Simulation summary

SiCl₃N(CH₃)₂ adsorbed on the Si-terminated TaSi₂(101̄2) surface by rev-vdW-DF2 => adsorption zero-point energy difference, adsorbed minus free state 0.02 eV, Bader charge on the adsorbate (net) 0.02 e, ΔWF on adsorption, 1.53 nm² per adsorbate -0.40 eV, highest adsorbate normal-mode frequency (harmonic approximation) 3034 cm⁻¹
HN(CH3)2 adsorbed on Si-terminated C54-TiSi2(111) by rev-vdW-DF2 => adsorption zero-point energy difference, adsorbed minus free state 0.08 eV, Bader charge on the adsorbate (net) 0.00 e, ΔWF on adsorption, 1.36 nm² per adsorbate -0.98 eV, highest adsorbate normal-mode frequency (harmonic approximation) 3301 cm⁻¹
Zn(C2H5)(dmap) adsorbed on Cu(111), dmap: 1-dimethylamino-2-propoxide by rev-vdW-DF2 => adsorption zero-point energy difference, adsorbed minus free state -0.01 eV, Bader charge on the adsorbate (net) -0.07 e, ΔWF on adsorption, 1.41 nm² per adsorbate -1.06 eV, highest adsorbate normal-mode frequency (harmonic approximation) 3040 cm⁻¹
NH₃ adsorbate on Ru(0001) by rev-vdW-DF2 => adsorption zero-point energy difference, adsorbed minus free state 0.1 eV, Bader charge on the adsorbate (net) 0.13 e, ΔWF on adsorption, 1.02 nm² per adsorbate -0.84 eV, highest adsorbate normal-mode frequency (harmonic approximation) 3427 cm⁻¹
CH₂CCH₂ adsorbate on Mo(111) by rev-vdW-DF2 => adsorption zero-point energy difference, adsorbed minus free state 0.01 eV, Bader charge on the adsorbate (net) -1.05 e, ΔWF on adsorption, 1.2 nm² per adsorbate -0.11 eV, highest adsorbate normal-mode frequency (harmonic approximation) 3038 cm⁻¹
IrCp(CO)2 adsorbed on Al/Ir-terminated IrAl(110) by rev-vdW-DF2 => adsorption zero-point energy difference, adsorbed minus free state 0 eV, Bader charge on the adsorbate (net) -0.63 e, ΔWF on adsorption, 1.79 nm² per adsorbate -0.53 eV, highest adsorbate normal-mode frequency (harmonic approximation) 3161 cm⁻¹
HI adsorbed on the Al-terminated Al₃Ti(110) surface by rev-vdW-DF2 (remark: some starts fell apart, so it may be short-lived) => adsorption zero-point energy difference, adsorbed minus free state 0.02 eV, Bader charge on the adsorbate (net) -0.07 e, ΔWF on adsorption, 1.4 nm² per adsorbate -0.13 eV, highest adsorbate normal-mode frequency (harmonic approximation) 2049 cm⁻¹
NH₃ adsorbed on the Al-terminated θ-CuAl₂(001) surface by rev-vdW-DF2 => adsorption zero-point energy difference, adsorbed minus free state 0.1 eV, Bader charge on the adsorbate (net) -0.08 e, ΔWF on adsorption, 1.46 nm² per adsorbate -0.56 eV, highest adsorbate normal-mode frequency (harmonic approximation) 3416 cm⁻¹